Simulation summary

[DFT (r2SCAN)] O-site vacancy near the SiO₂ (nitrided)/SiC (4H, polar faces) interface, 2.3 Å into the amorphous SiO2 from interface 1, the Si face, (0001), of 4H-SiC against nitrided SiO2, total charge 0, reaction: among the atoms of Si-Si + HF, a step that breaks Si-Si and F-H and forms Si-H, Si-H and Si-F (remark: one path at one site in one model; a more direct path may be much lower; not checked against measurements): forward reaction barrier = 1.57 eV, reverse energy barrier = 1.42 eV